Simulation summary

ScTa4Ge3 (space group I4/mcm), (100) surface / r2SCAN meta-GGA / surface formation energy: 2.1 J/m^2
Cu22MgCa6 (space group #225) / BEEF-vdW / net magnetic moment μ: 0.0 μB/atom
Ta3U (space group #225) / r2SCAN+rVV10 / ΔEf: 0.2 eV per atom
Pt2Cu5 (space group C2/m) / r2SCAN meta-GGA / bulk modulus: 191 GPa
AlScO3 (space group #62) / HSE06 hybrid DFT / calculated energy gap: 6.7 eV
Wadsley–Roth Nb9O25P (space group #82), (210) facet / r2SCAN meta-GGA / surface formation energy: 1.1 J/m^2
AlAsO4 (space group Cmmm) / DD-RSH-CAM with spin-orbit coupling / calculated energy gap: 5.2 eV
Cd2Sb2AsI (space group #15) / r2SCAN+rVV10 / elastic shear modulus: 19 GPa / Young's modulus E: 48 GPa
Al6Ca2O11 (space group #136) / r2SCAN meta-GGA / mass density: 3.92 g/cm³ / decomposition energy ΔEd (compound minus competing phases): 27 meV per atom / atomization energy per atom: 6.29 eV per atom
Fe5CaO9 (space group #14), (100) facet, on: anion / r2SCAN+U / E_ads(H) on an anion: -2.05 eV
Pt3Sn (space group I4/mmm), (112) surface / r2SCAN meta-GGA / vacuum work function: 5.1 eV
Al2Tl4SiTe2S5 (space group #2), (010) facet / r2SCAN+rVV10 / depth of the valence band maximum below the vacuum level in semilocal DFT: 4.33 eV / semilocal electron affinity χ = E_vac − EC: 3.10 eV
In3AgSb2Te2 (space group #115) / HSE06 hybrid DFT / calculated smallest valence-to-conduction band separation at the same k-point: 0.45 eV / calculated band gap including spin-orbit coupling: 0.22 eV
Sc23GdTe12Se24 (space group #25) / r2SCAN+rVV10 / calculated energy gap: 0.9 eV
WVAs4 (space group #12) / r2SCAN meta-GGA / mass density: 8.91 g/cm³ / decomposition energy ΔEd (compound minus competing phases): -7 meV per atom / atomization energy per atom: 4.28 eV per atom / D(EF): 0.26 per eV per atom
Cs2C14As3 (space group #2), (001) facet / r2SCAN+rVV10 / surface formation energy: 0.1 J/m^2